DFT results

AlN(0001) with 0.75 F per top-layer Al atom, intact adsorbed EtSH, surface coverage 1.00 nm⁻² by r²SCAN on r²SCAN+rVV10 geometries (remark: the slab has an unscreened polarization field; a bond of the surface opens) → vacuum-level shift upon adsorption (vs. the adsorbate-free surface) -0.01 eV
amorphous In-Ga-Zn-O (In:Ga:Zn = 2:3:1), O atom (bonded to 2 In and 2 Zn; 3.08 Å from the defect) at an O vacancy with one H 2.5 Å away (charge -1; as H on metal; the missing O was bonded to 2 Ga and 1 Zn; the metals nearest to the vacant site are Ga at 1.4 Å, Zn at 1.6 Å, Ga at 2.9 Å, Ga at 3.4 Å and Zn at 3.4 Å) by DFT (r2SCAN) (remark: not checked against measurements; a learned potential made the glass; metals trap two of the electrons, and in HSE06 such forms are almost never as stable as charge +1; without the cell's charged background, about 0.2 eV higher per unit of positive charge; with the core hole its sign may differ) → initial-state O 1s core-level binding energy shift relative to the O average in the defect-free film -0.29 eV, initial-state O 1s core-level binding energy shift relative to the same atom in the defect-free structure 0.06 eV
ruthenium silicide (RuSi) [Pm-3m], ruthenium-site gallium (GaRu) by optB86b-vdW on r²SCAN geometries (remark: not checked against measurements; may not be converged with the cell's size) → Ga impurity formation energy, referenced to bulk Ga and bulk Ru 3.85 eV
m-ZrO2, yttrium-silicon pair (YZr–SiZr), charge 0, spin 1/2, about C1 symmetry, nucleus: O with 3 Zr at 2.12 to 2.27 Å and 1 O at 2.18 Å, with the most spin by hybrid DFT (HSE06) (remark: a lower, rearranged state exists) → spin-up minus spin-down p occupation in the atom's PAW sphere 0.524 electrons
N-substituted 2H-MoSe2 (P63/mmc, 1% of Se replaced, N_N = 3.2×10²⁰ cm⁻³), bulk layered structure, periodically repeated neutral impurities, r2SCAN+rVV10 lattice of the pure host, spin-orbit coupling not included by TASK on r²SCAN+rVV10 geometries (remark: not checked against measurements; its carriers are neither clearly free nor bound; the valence band edge is ill-defined) → ΔE_VBM (doped − undoped, lowest sublevel, minority spin) -0.238 eV, minority-spin spectral weight of the lowest level of the split valence band edge 39 %, doping-induced shift of the second-lowest level of the split valence band edge (minority spin) 0.214 eV, minority-spin spectral weight of the second-lowest level of the split valence band edge 59 %
zinc oxide (ZnO) [P63mc], wurtzite, under hydrostatic tensile stress by DFT (r2SCAN) → hydrostatic stress per unit linear strain (3B, three times the bulk modulus) 450 GPa
otherwise H-covered Si(110), band of the Si-H stretch of SiH bonded to three Si (one mode per cell) at the reacting site after the step Ge2H6(g) → Ge2H5* + H* (at two bonded surface atoms (bare Si and bare Si)), 1.3 nm² cell by DFT-PBEsol (remark: not checked against measurements; the product may have lower forms) → integrated IR absorption intensity per cell, polarised along the surface normal 6.1 km/mol
α-quartz SiO2 [P3221], silicon-site technetium (TcSi), spin state with total moment 1 μB for defect charge +2 and 2 μB for defect charge +1 by DFT (r2SCAN) (remark: from an extrapolated curve; such values missed their lab check) → reorganization energy in charge state +2, from the optimized geometry of charge state +1 0.97 eV, Huang–Rhys S of the final charge state +2 after a vertical transition at the geometry of charge state +1 22